First-principles data

1. HfN (Fm-3m), free-standing 1.75 nm thick (110) film, 11 atomic layers: RPBE on rescaled r2SCAN geometries max. site magnetic moment 0.32 μB, min. on-site moment μ_min (negative if antiparallel to μ_max) -0.01 μB, net total of the atom-resolved magnetic moments (22-atom cell) 0.67 μB
2. atomic F adsorbed on Al/Cu-terminated θ-CuAl2(101): RPBE//rev-vdW-DF2 (remark: the same calculation in rev-vdW-DF2 missed its lab check on binding energies) adsorption free energy in the harmonic approximation at 200 °C and 10 Pa -4.05 eV, adsorption free energy in the harmonic approximation at 300 °C and 10 Pa -3.86 eV, adsorption free energy in the harmonic approximation at 400 °C and 10 Pa -3.66 eV
3. Ti (P63/mmc), Cl trapped at a vacancy, Cl next to 5 Ti: DFT-r2SCAN net Bader charge of chlorine -1.12 e, Cl Bader volume 19.3 Å3
4. InGaZnO₄ in the amorphous phase, In atom (with a share of the trapped electrons; neighbours O at 2.04, 2.20, 2.23 and 2.37 Å; nearest metal Zn at 2.94 Å; 2.05 Å from the defect) at an O vacancy holding one H (charge -1; as H on metal; the missing O was bonded to 3 In and 1 Zn; nearest metals In at 1.7 Å, Zn at 1.7 Å, In at 2.1 Å, In at 2.5 Å and Ga at 3.6 Å): HSE06 ΔSCF on r2SCAN geometries (remark: not checked against measurements; a learned potential made the glass; it may ionize in a larger cell; metals trap two of the electrons, and in HSE06 such forms are almost never as stable as charge +1; without the cell's charged background, about 0.2 eV higher per unit of positive charge) In 3d binding energy relative to the average for indium in the defect-free film -0.93 eV